{"compound": "Sr₂Mg₆Zn₃", "space_group": "No. 189", "method": "r2SCAN meta-GGA", "volume [Å³ per atom]": 26}
{"compound": "NaErCl₄", "space_group": "No. 13", "method": "MACE-MPA-0 (machine-learned potential)", "volume [Å³ per atom]": 28}
{"compound": "MgPtZn", "space_group": "No. 216", "method": "HSE06 hybrid DFT", "volume [Å³ per atom]": 19}
{"compound": "IrIn₃", "space_group": "No. 63", "method": "GGA-PBEsol", "volume [Å³ per atom]": 20}
{"compound": "Ta₂WMn", "space_group": "No. 123", "method": "GGA-PBEsol", "volume [Å³ per atom]": 15}
{"compound": "Ga2NbPO8", "space_group": "P-4", "method": "SG4", "volume [Å³ per atom]": 19}
{"compound": "SrHN", "space_group": "No. 63", "method": "r2SCAN meta-GGA", "volume [Å³ per atom]": 15}
{"compound": "La₆InGe₂", "space_group": "No. 189", "method": "r2SCAN meta-GGA", "volume [Å³ per atom]": 31}
{"compound": "WCo₃Al₂", "space_group": "No. 123", "method": "EAM (force field)", "remark": "doubtful: it relaxed to a cell whose proportions differ from the given one's by over 8%", "volume [Å³ per atom]": 14}
{"compound": "ZrFe₄Si₂", "space_group": "No. 136", "method": "GGA-PBEsol", "volume [Å³ per atom]": 12}
{"compound": "Zr₅ScSn₂", "space_group": "No. 139", "method": "rMS-RPBEl", "volume [Å³ per atom]": 22}
{"compound": "Zr7TaCo2Ni2", "space_group": "Cmm2", "method": "EAM (force field)", "volume [Å³ per atom]": 18}
{"compound": "TaRh", "space_group": "No. 123", "method": "GGA-PBEsol", "volume [Å³ per atom]": 15}
{"compound": "PtCuAg₄", "space_group": "No. 12", "method": "GGA-PBEsol", "volume [Å³ per atom]": 15}
{"compound": "Fe8Sn", "space_group": "I4/mmm", "method": "PET-OMat-S (machine-learned potential)", "volume [Å³ per atom]": 12}
{"compound": "Cu4Cd2Si2TeSe7", "space_group": "Cm", "method": "GGA-PBEsol", "volume [Å³ per atom]": 23}